Calculated properties

compound & space group & case & method & remark & formation energy [eV] \\
\hline
Mo2SSe2Te & P-6m2 & neutral vacant Mo site (next to 3 Se and 3 Te), 36-atom supercell, referenced to the pure elements & MACE-MPA-0 (machine-learned potential) & doubtful: it includes the strain energy of another functional's geometry & 2.69 \\
Al2PAs & R-3m & neutral As-on-P antisite, 32-atom supercell, referenced to the pure elements & DFT (LDA) & - & 0.30 \\
SrZnBiSb & C2/m & neutral Zn vacancy, 32-atom cell, from the pure elements & SOGGA & doubtful: it includes the strain energy of another functional's geometry & 0.44 \\
InAl5N5P & P3m1 & neutral P-on-Al antisite (site 5 of 5), 48-atom supercell, referenced to the pure elements & MS-PBEl & doubtful: it includes the strain energy of another functional's geometry & 4.82 \\
AlCl3 & R-3 & neutral Cl vacancy, 32-atom cell, Al-rich & HSE06+D3(BJ) & doubtful: it includes the strain energy of another functional's geometry & 2.09 \\
Rb2PtBr2I4 & I4/mmm & neutral Rb interstitial, 36-atom cell, from the pure elements & SG4 & doubtful: it includes the strain energy of another functional's geometry & -0.82 \\
Ti6ZnAs2 & P31m & neutral Ti-on-Zn antisite, 54-atom cell, from the pure elements & DFT-HSE06 & doubtful: it includes the strain energy of another functional's geometry & 1.03 \\
YRhAu2 & P4/mmm & neutral B interstitial, 32-atom cell, from the pure elements & PET-MAD-S 1.6 (machine-learned potential) & - & -0.02 \\
Pt2Pd5Al & Pbam & neutral N interstitial, 32-atom cell, from the pure elements & DFT-r2SCAN & - & 1.89 \\
Sc4SSe5 & C2/m & neutral vacant Sc site (next to 1 S and 5 Se), 30-atom supercell, referenced to the pure elements & DFT-HSE06 & doubtful: it includes the strain energy of another functional's geometry & 6.38 \\
Zr5AlSn3 & P63/mcm & neutral Sn interstitial, 36-atom supercell, referenced to the pure elements & r²SCAN+rVV10 & doubtful: it includes the strain energy of another functional's geometry & 3.58 \\
La6RuNi4Al3Sn & P-6m2 & neutral Ru-on-Al antisite, 30-atom supercell, referenced to the pure elements & vdW-DF-cx & doubtful: it includes the strain energy of another functional's geometry & 1.04 \\
Ta2WRu & Fm-3m & neutral W vacancy, 32-atom cell, from the pure elements & DFT-PBEsol & - & 1.89 \\
Ba2CN2I2 & C2/m & neutral I-on-C antisite, 28-atom cell, from the pure elements & DFT-r2SCAN & - & 5.75 \\
Ti3Cu & P4/mmm & neutral Cu-on-Ti antisite (next to 4 Cu and 8 Ti), 32-atom supercell, Cu-rich conditions & DFT-HSE06 & doubtful: it includes the strain energy of another functional's geometry & 0.50 \\
Y8GeSe3S3 & R-3m & neutral Se vacancy, 30-atom cell, from the pure elements & PET-OMat-S (machine-learned potential) & - & 3.86 \\
Zr3GaO & Cmcm & neutral Ga-on-Zr antisite (15-fold site), 30-atom supercell, referenced to the pure elements & DFT (LDA) & doubtful: it includes the strain energy of another functional's geometry & 1.35 \\
NbAuAl & I4mm & neutral vacant Nb site, 27-atom supercell, referenced to the pure elements & DFT-PBEsol & - & 1.62 \\
Fr2PdBr6 & Fm-3m & neutral vacant Fr site, 36-atom supercell, referenced to the pure elements & r²SCAN+D3(BJ)-ATM & doubtful & 5.65 \\
Sc5Se4S & I4/m & neutral S-on-Se antisite, 30-atom cell, from the pure elements & DFT-PBEsol & - & -0.59 \\
YRhPtSi2 & I-4m2 & neutral Si-on-Rh antisite, 25-atom cell, from the pure elements & DFT-PBEsol & - & 1.98 \\
TiCu6GeSe8 & I-4m2 & neutral Cu-on-Se antisite (next to 3 Cu and 1 Ge), 32-atom supercell, referenced to the pure elements & DFT (LDA) & doubtful: it includes the strain energy of another functional's geometry & 2.47 \\
InGaB2N4 & I-42m & neutral vacant N site, 32-atom supercell, referenced to the pure elements & DFT-PBEsol & doubtful & 1.92 \\
Pt3Sn2 & Cmcm & neutral Pt vacancy (9-fold site), 30-atom cell, Pt-rich & DFT-HSE06 & doubtful: it includes the strain energy of another functional's geometry & 1.24 \\